Q: What does LAK on r2SCAN geometries give for an O atom (bonded to 3 Ga; 2.73 Å from the defect) at an O vacancy holding two H (charge +2; as one H on metal and a hydroxyl; the missing O was bonded to 3 Ga; nearest metals Ga at 2.0 Å, Ga at 2.2 Å, Ga at 2.6 Å, Ga at 3.2 Å and Ga at 3.4 Å) in a-In-Ga-O (cation ratio In:Ga = 1:5) (remark: such values missed their lab check; a learned potential made the glass)?
A: The quadrupole coupling C_Q of ¹⁷O is 4.97 MHz.

Q: What does ωB97M-V//ωB97X-D3(BJ) give for the gas-phase dissociative ionization e⁻ + MeCHO → CH3CO⁺ + H + 2 e⁻ (parent molecule: acetaldehyde)?
A: The thermochemical threshold energy at 0 K is 10.67 eV.

Task: estimate the r2SCAN molecular dynamics result for one impact of a neutral 6.8 eV Xe atom on Pt(111) without adsorbates (incident axis tilted 30° from the surface normal, two top-layer Pt atoms 1.24 and 1.32 Å off axis, slab T = 0 K, depth from the top host atom (+ below, − above)) (remark: one trajectory, not a mean).
Answer: gain in potential energy (at 1.3 fs) -0.06 eV, gain in potential energy (at 24 fs) -0.11 eV, gain in potential energy (at 44.4 fs) -0.12 eV, gain in potential energy (at 64.9 fs) 0.23 eV, gain in potential energy (at 87.6 fs) 3.03 eV and gain in potential energy (at 93 fs) 3.24 eV

Q: What does HSE06 on r2SCAN geometries give for cleavage on the (100) plane of BaTiO3 (P4mm) (tetragonal perovskite structure, cut between atomic planes 1.99 Å apart, with Ti and O outermost on one side and Ba and O on the other) (remark: not checked against measurements; in r2SCAN the structure is unstable, or nearly so, even before it's strained; may depend on the slab's thickness)?
A: The relaxed work of separation (both faces together, in the 1×1 cell) is 2.01 J/m².